{"formula": "zero-bias MIM junction of FE Hf0.5Zr0.5O2(001) (Pca2_1) with W(110) on both sides", "case": "4 cation planes thick, ordered alloy, bcc W strained to fit the film, abrupt single-domain model, polarization counted from cubic fluorite, at the interface that the polarization points away from", "xc": "r²SCAN+rVV10", "remark": "not checked against measurements", "areal density of contacts between hafnium in the film and tungsten in the electrode [per nm²]": 13.9, "minimum d(Hf–W) across the interface (film Hf, electrode W) [Å]": 2.97, "mean contact distance d(Hf_film–W_electrode) [Å]": 3.48}